Computed values

orthorhombic NbPt3Si [Cmcm] by r²SCAN -> density ρ 14.97 g cm⁻³, E_hull (compound itself excluded from the hull) 186 meV atom⁻¹, energy of cohesion 6.23 eV/atom, DOS at E_F 0.44 per eV per atom
monoclinic La2Co4Cu5Ag [C2/m] by r²SCAN -> density ρ 8.24 g cm⁻³, E_hull (compound itself excluded from the hull) 76 meV atom⁻¹, energy of cohesion 4.14 eV/atom, DOS at E_F 0.56 per eV per atom
rocksalt InN by r²SCAN -> density ρ 8.48 g cm⁻³, energy of cohesion 3.52 eV/atom; vs observed: InN (P63mc): density 6.88 g/cm³, cohesive energy 3.86 eV per atom (heats of formation)
tetragonal FeAu2 [I4/mmm] by r²SCAN -> density ρ 15.59 g cm⁻³, E_hull (compound itself excluded from the hull) 51 meV atom⁻¹, energy of cohesion 3.79 eV/atom, DOS at E_F 0.57 per eV per atom
monoclinic Ca5ZnO6 [C2/m] by r²SCAN -> density ρ 3.83 g cm⁻³, E_hull (compound itself excluded from the hull) 58 meV atom⁻¹, energy of cohesion 5.31 eV/atom
monoclinic TbFe2SiC [C2/c] by r²SCAN -> density ρ 7.43 g cm⁻³, E_hull (compound itself excluded from the hull) 84 meV atom⁻¹, DOS at E_F 0.29 per eV per atom
triclinic Ni2MoO5 [P-1] by r2SCAN+U -> density ρ 5.18 g cm⁻³, E_hull (compound itself excluded from the hull) 57 meV atom⁻¹
orthorhombic CuMgAlTe3 [P222] by r2SCAN+rVV10 -> density ρ 4.75 g cm⁻³, E_hull (compound itself excluded from the hull) 24 meV atom⁻¹, energy of cohesion 3.45 eV/atom
orthorhombic Cu2O3 [Fdd2] by r2SCAN+rVV10 -> density ρ 6.05 g cm⁻³, energy of cohesion 3.96 eV/atom
hexagonal WCo3 [P-6m2] by r²SCAN -> density ρ 12.21 g cm⁻³, E_hull (compound itself excluded from the hull) 305 meV atom⁻¹, energy of cohesion 5.23 eV/atom, DOS at E_F 0.93 per eV per atom
triclinic Sr2MgAlN3 [P-1] by r²SCAN -> density ρ 4.15 g cm⁻³, E_hull (compound itself excluded from the hull) 16 meV atom⁻¹, energy of cohesion 4.40 eV/atom
rhombohedral Mo3PN4 [R3m] by r2SCAN+rVV10 -> density ρ 7.45 g cm⁻³, E_hull (compound itself excluded from the hull) 9 meV atom⁻¹, energy of cohesion 5.72 eV/atom, DOS at E_F 0.29 per eV per atom
trigonal MoCu3 [P3] by r²SCAN -> density ρ 9.45 g cm⁻³, E_hull (compound itself excluded from the hull) 45 meV atom⁻¹, energy of cohesion 4.28 eV/atom, DOS at E_F 0.38 per eV per atom
triclinic Ga2TiO4Se [P1] by r2SCAN+U+rVV10 -> density ρ 5.02 g cm⁻³, E_hull (compound itself excluded from the hull) 54 meV atom⁻¹
triclinic Ba2CaRuSb3 [P-1] by r²SCAN -> density ρ 5.62 g cm⁻³, E_hull (compound itself excluded from the hull) 98 meV atom⁻¹, energy of cohesion 3.80 eV/atom, DOS at E_F 0.17 per eV per atom
LiYCu2As2 [P-3m1] by r2SCAN+U -> density ρ 6.25 g cm⁻³, DOS at E_F 0.03 per eV per atom
monoclinic SrCoSc2S6 [Cm] by r²SCAN -> density ρ 3.61 g cm⁻³, E_hull (compound itself excluded from the hull) 72 meV atom⁻¹, energy of cohesion 4.92 eV/atom, DOS at E_F 0.09 per eV per atom
BaIrO4 [P-1] by r²SCAN -> density ρ 6.62 g cm⁻³, E_hull (compound itself excluded from the hull) 71 meV atom⁻¹, energy of cohesion 5.00 eV/atom
hexagonal VI3 [P63/mcm] by r2SCAN+U+rVV10 -> density ρ 5.00 g cm⁻³, E_hull (compound itself excluded from the hull) 31 meV atom⁻¹; vs observed: VI3 (hexagonal, R-3): density 5140 kg/m³
tetragonal Ba2WPN5 [P4/nmm] by r²SCAN -> density ρ 6.81 g cm⁻³, E_hull (compound itself excluded from the hull) 348 meV atom⁻¹, energy of cohesion 5.04 eV/atom, DOS at E_F 0.20 per eV per atom
cubic CaIrAs [P213] by r2SCAN+rVV10 -> density ρ 7.95 g cm⁻³, E_hull (compound itself excluded from the hull) 65 meV atom⁻¹, energy of cohesion 5.12 eV/atom, DOS at E_F 0.20 per eV per atom
Nb3N4 [C2/m], no spin by r²SCAN -> density ρ 6.86 g cm⁻³, energy of cohesion 6.66 eV/atom, DOS at E_F 0.216 per eV per atom
monoclinic FeZnGa [C2/m] by r²SCAN -> density ρ 7.81 g cm⁻³, energy of cohesion 2.93 eV/atom, DOS at E_F 0.365 per eV per atom
monoclinic BiGeSe4 [P21/c] by r2SCAN+rVV10 -> density ρ 5.82 g cm⁻³, E_hull (compound itself excluded from the hull) 38 meV atom⁻¹, energy of cohesion 3.20 eV/atom
MnSc2HfSe6 [R-3] by r2SCAN+rVV10 -> density ρ 5.62 g cm⁻³, E_hull (compound itself excluded from the hull) 11 meV atom⁻¹, energy of cohesion 5.11 eV/atom
rhombohedral FeCuSb [R3m] by r²SCAN -> density ρ 7.60 g cm⁻³, E_hull (compound itself excluded from the hull) 217 meV atom⁻¹, energy of cohesion 3.48 eV/atom, DOS at E_F 0.50 per eV per atom
triclinic MgSO2 [P-1] by r2SCAN+rVV10 -> density ρ 2.77 g cm⁻³, E_hull (compound itself excluded from the hull) 127 meV atom⁻¹, energy of cohesion 4.62 eV/atom
orthorhombic NiGeWO6 [Pbcn] by r2SCAN+U -> density ρ 7.55 g cm⁻³, E_hull (compound itself excluded from the hull) 55 meV atom⁻¹
LaTiAs2 [C2/m] by r2SCAN+rVV10 -> density ρ 6.09 g cm⁻³, E_hull (compound itself excluded from the hull) 100 meV atom⁻¹, energy of cohesion 5.18 eV/atom, DOS at E_F 0.47 per eV per atom
KNaSiF6 [Pna21] by r²SCAN -> density ρ 2.77 g cm⁻³, energy of cohesion 4.69 eV/atom
orthorhombic HgZnF4 [Cmc21] by r²SCAN -> density ρ 7.08 g cm⁻³, energy of cohesion 2.89 eV/atom
orthorhombic HgBe4Se5 [Cmc21] by r2SCAN+rVV10 -> density ρ 5.52 g cm⁻³, E_hull (compound itself excluded from the hull) 42 meV atom⁻¹, energy of cohesion 3.74 eV/atom